Q: What does DFT-r2SCAN give for K2NaAu3C6 in C2/m?
A: The mean distance from Na to its 8 nearest neighbours is 2.867 Å and the mean distance from K to its 8 nearest neighbours is 3.016 Å.

Task: estimate the DFT-r2SCAN result for KNa2Au3C6 in C2/m.
Answer: mean distance from Na to its 8 nearest neighbours 2.815 Å and mean distance from K to its 8 nearest neighbours 2.927 Å